DFT results

According to PBEsol on r2SCAN+rVV10 geometries, a free-standing (001) slab of polar orthorhombic (Pca21) HfO₂ with 6 cation layers (polar along c, each face with 2 NH in place of 2 O per 26 Å² surface cell, polarity labels refer to the as-cut slab) (remark: not checked against measurements; the film left that phase as it relaxed, and what it became depends on the search; rough, as the bare film leaves this phase) has a ΔE per O → NH substitution vs. the bare slab (NH₃ in, H₂O out, negative if favorable) of 0.941 eV. At the r2SCAN+rVV10 level, a freestanding (110)-oriented film of rocksalt MgO (Fm-3m, 10 cation layers thick) (pristine surfaces, ε_biaxial = -2%) (remark: this method missed its lab check) shows a percentage change from bulk in the separation of cation layers 1 and 2 (labelled from the surface inwards, mean of upper and lower faces) of -11.9 %, a percentage change from bulk in the separation of cation layers 2 and 3 (labelled from the surface inwards, mean of upper and lower faces) of 5.5 %, a percentage change from bulk in the separation of cation layers 3 and 4 (labelled from the surface inwards, mean of upper and lower faces) of -1.9 %, a percentage change from bulk in the separation of cation layers 4 and 5 (labelled from the surface inwards, mean of upper and lower faces) of 0.9 % and a percentage change from bulk in the separation of cation layers 5 and 6 (labelled from the surface inwards, mean of upper and lower faces) of -0.5 %.